formula & system & functional & remark & result \\
\hline
perovskite-phase NaNbO3 & relaxed to zero stress, R3c symmetry & PBEsol & not checked against measurements; functionals give different space groups & lowest zone-center optical phonon (20-atom cell, no LO-TO splitting) 82 cm-1; highest zone-center optical phonon (20-atom cell, no LO-TO splitting) 903 cm-1 \\
amorphous Ga-Zn mixed oxide with a molar Ga-to-Zn ratio of 1:1 & Ga atom (bonded to 4 O; 3.28 Å from the defect) at interstitial H (charge -1; as H on metal; nearest metals Zn at 1.7 Å, Zn at 1.9 Å, Ga at 2.4 Å, Ga at 3.2 Å and Zn at 3.3 Å) & r2SCAN & such values missed their lab check; a learned potential made the glass; usually not the lowest form at this charge & quadrupole coupling C_Q of ⁷¹Ga 17.7 MHz; field-gradient asymmetry η 0.18 \\
heavily tellurium-doped 3C-SiC (F-43m, doping concentration 1.5×10²¹ cm⁻³, 3.12% C-site substitution) & periodic neutral impurities, r2SCAN lattice of the undoped host, spin-orbit coupling neglected & r2SCAN & the same calculation in HSE06 missed its lab check & optical effective mass (undoped host with as many electrons in rigid bands) 0.413 m_e; unscreened plasma energy (undoped host with as many electrons in rigid bands) 3.18 eV \\
graphite(0001) & one impact of a neutral 5 eV Ar atom, incident at 60° from the normal, on a line that passes 1.38 Å from C at the top and 1.31 Å from C at the top, slab at 0 K, at the moment of the greatest force on the projectile & RPBE on r2SCAN geometries & not checked against measurements; one trajectory, not a mean & potential energy (relative to the slab at rest and the projectile far away) 1.10 eV \\